| Compound | Symmetry | System | Functional | Remark | E_seg per P atom (bulk → relaxed cleavage surface, negative values weaken cohesion) [eV] | Relative change in relaxed W_sep vs. the pure crystal [%] |
|---|---|---|---|---|---|---|
| copper | Fm-3m | cleavage along a (111) plane doped with P at Cu sites, P coverage 4.52 atoms nm⁻² or 1 per 4 primitive 1×1 cells, no net cell charge, cleavage through a 2.06 Å interlayer gap | RPBE on rescaled r2SCAN geometries | the same calculation in r2SCAN missed its lab check | -0.73 | -22.4 |